## Ba2 H6 Ru1 (space group Fm-3m, #225)
DFT-r2SCAN results
theoretical density: 4.89 g/cm^3
signed distance to the hull of all other phases (positive above): -191 meV/atom
cohesive energy: 3.38 eV atom⁻¹

## Cr1 Cs2 H5 (space group P4/mmm, #123)
DFT-HSE06 results
computed direct band gap: 3.62 eV

## B1 Ca1 N1 Ni1 (space group P4/nmm, #129)
linear response in LDA results
maximum Stoner factor: 0.40

## Au1 Mg3 Rb1 Te4 (space group R-3m, #166)
HSEsol results
static dielectric constant: 7.9

## Al1 Cl9 Hg4 Tl2 (space group P1, #1)
HSEsol results
ΔHf: -0.98 eV atom⁻¹

## Bi2 Mn1 O6 Ti1 (space group R3, #146)
r2SCAN+U results
shear modulus: 27 GPa
modulus of elasticity: 73 GPa

## Al2V2S5 (space group R3m)
r2SCAN+rVV10 results
V/N: 18.9 Å³/atom

## Hf3 Ti1 (space group P-6m2, #187)
DFT-r2SCAN results
V/N: 21.2 Å³/atom

## Ca3 In1 O1 (space group Pm-3m, #221)
DFT-r2SCAN results
incompressibility: 54 GPa

## As4 Cd2 Ga4 Ge1 Se4 (space group I-4m2, #119)
r2SCAN+rVV10 results
V/N: 24.6 Å³/atom

## Ca4 Ga1 Se3 (space group Cmcm, #63)
DFT-r2SCAN results
magnetization M: 0.00 μB per atom

## SiC (space group R-3)
DFT-r2SCAN results
shear modulus: 79 GPa
modulus of elasticity: 200 GPa
observed: SiC (phase not stated): shear modulus = 174 GPa (ceramic, reaction bonded, density 3210 kg/m3), Young's modulus = 430 GPa (fibre)

## As2 Ga3 Na1 Se2 Zn1 (space group P3m1, #156)
DFT-r2SCAN results
incompressibility: 51 GPa

## Bi2 O12 Pb1 Si3 Te1 (space group P213, #198), (100) facet
DFT-r2SCAN results
E_vac − E_VBM: 6.21 eV

## brookite titania
DFT-HSE06 results
ΔHf: -3.19 eV atom⁻¹
observed: formation enthalpy = -941.8 kJ/mol (brookite, 298 K)

## Hf4 Se5 Te3 (space group P3m1, #156)
DFT-r2SCAN results
V/N: 29.0 Å³/atom

## Al2 Mg1 P4 Si1 (space group P-42m, #111)
r2SCAN+rVV10 results
V/N: 20.6 Å³/atom

## Cr11 Cs2 Rb8 Te16 (space group Cm, #8), temperature: 300
DFT-r2SCAN results
τ_4ph⁻¹/τ_tot⁻¹ for heat-carrying modes (r2SCAN-BTE, T = 300 K): 20.7 %
r2SCAN BTE mean free path Λ50 at 50% thermal conductivity accumulation at 300 K: 3.4 nm

## Al4 Ca3 Mg2 P2 Si4 (space group C2/m, #12), gap: HSE06
r2SCAN with the gap of HSE06, with independent particles results
absorber thickness for OD = 3 at λ = 193 nm: 45 nm
thin-film refractive index (n) at λ = 193 nm: 1.00
optical constant k of the film at 193 nm: 2.48

## Ni2TeS3 (space group P21)
r2SCAN+rVV10, at 300 K with vibrations results
mean atomic volume at T = 300 K (r²SCAN, lattice vibrations included): 17.28 Å³/atom

## Be1 La2 O4 (space group Pnma, #62)
HSEsol results
computed direct band gap: 5.14 eV
theoretical density: 5.61 g/cm^3
signed distance to the hull of all other phases (positive above): 26 meV/atom

## Ba1 S8 Sn7 (space group R3, #146)
HSE06, on the structure from r2SCAN+rVV10 results
HSE06 electronic dielectric constant: 8.64

## Ca2 Li1 O1 Sb1 (space group P4/mmm, #123)
DFT-HSE06 results
smallest HSE06 direct gap between the first and second conduction bands near the band edge (up to 5 eV): 1.34 eV
HSE06 mean effective mass m* of the heavier charge carrier: 0.20 m_e

## Au5 In8 Rb2 (space group P-3m1, #164), spin-orbit: if heavy
the bands' velocities (r2SCAN, with PBEsol's spin-orbit correction) results
bare plasma frequency from the r2SCAN functional, after any correction for spin-orbit effects: 3.63 eV